Calculated properties

| Crystal | Space group | Case | Theory | Result |
|---|---|---|---|---|
| RbB<sub>4</sub>CN<sub>3</sub> | Cmcm, orthorhombic | neutral vacant N site | DFT-r2SCAN | total magnetic moment difference (cell with one vacancy minus perfect cell) 1 μ_B |
| Fe14Si4Te5 | Cmmm | - | DFT-r2SCAN | total magnetic moment per atom 0.00 μ_B/atom |